First-principles data

| Compound | Symmetry | System | Method | Formation energy [eV per atom] | measured |
|---|---|---|---|---|---|
| NaPd3Si2 | Imm2 | - | DFT-r2SCAN | -0.64 | - |
| ordered Cs1.5K0.5TeO3 | P-3m1, no. 164 | - | r²SCAN+rVV10 | -1.69 | - |
| zinc silicofluoride | R-3, no. 148 | - | DFT-r2SCAN | -3.11 | - |
| Sr27OTe26 | Fm-3m, no. 225 | spin-unpolarized | DFT-r2SCAN | -2.03 | - |
| Mg3SeS2 | Immm | - | r²SCAN+rVV10 | -1.61 | - |
| Ru4Ge3 | I-43d, no. 220 | - | DFT-r2SCAN | 0.10 | - |
| ordered Be2PBr0.5Cl0.5 | I-42m, no. 121 | - | r²SCAN+rVV10 | -0.60 | - |
| ScSbO4 | I4_1/a, no. 88 | - | r²SCAN+rVV10 | -2.62 | - |
| WMoS4 | Pnma | - | rev-vdW-DF2 | -0.93 | - |
| VCoRu3Al3 | R-3m | - | DFT-r2SCAN | -0.64 | - |
| LaRuSi3 | I4mm, no. 107 | - | DFT-r2SCAN | -0.73 | - |
| Ca3BiBO3 | P6_3/mmc, no. 194 | - | DFT-r2SCAN | -2.55 | - |
| Ni2GaGeSi2 | R3m, no. 160 | - | DFT-r2SCAN | -0.28 | - |
| TlAgMgCdSe4 | P3m1, no. 156 | - | DFT-r2SCAN | -0.54 | - |
| Na3Li2Cu5O6F2 | P21/m | - | DFT-r2SCAN | -1.50 | - |
| Mg2SiO4 | Imma | - | DFT-HSE06 | -2.88 | Mg2SiO4 (olivine, Pnma): formation enthalpy -2170.4 kJ/mol (298.15 K) |
| Al8As6S3 | Cmc2_1, no. 36 | - | r²SCAN+rVV10 | -0.77 | - |
| AgCr2F7 | Pnma, no. 62 | - | DFT-r2SCAN | -2.72 | - |
| Ti13Si4B22 | Pmmm | - | DFT-PBEsol | -1.02 | - |
| KLiTa4Te3 | P4/mmm | - | DFT-r2SCAN | -0.57 | - |
| SrLa22ThOTe47 | P1, no. 1 | - | DFT-r2SCAN | -1.62 | - |
| C14 W2Co3Si | - | - | DFT-PBEsol | -0.36 | - |
| Li2TaVO6 | R3, no. 146 | - | r²SCAN+rVV10 | -2.75 | - |
| WSi2N4 | P6_3/mmc, no. 194 | - | r²SCAN+rVV10 | -1.14 | - |